At the DD-RSH-CAM level, Al-site Bi in zinc-blende aluminum phosphide [F-43m] shows a d_min(Bi–P), q = +2 of 2.57 Å, a magnitude of the Bi displacement from its lattice site for defect charge +2 of 0.08 Å, a d_min(Bi–P), q = +1 of 2.62 Å, a magnitude of the Bi displacement from its lattice site for defect charge +1 of 0.01 Å, a d_min(Bi–P), q = 0 of 2.65 Å and a magnitude of the Bi displacement from its lattice site for defect charge 0 of 0.19 Å.